Simulation summary

## Cs2KAg2F7 (space group I4/mmm, tetragonal)
DFT-r2SCAN results
mean Bader basin volume (Cs): 34.2 Å³
mean Bader basin volume (K): 20.0 Å³
mean Bader basin volume (Ag): 14.2 Å³
mean Bader basin volume (F): 15.0 Å³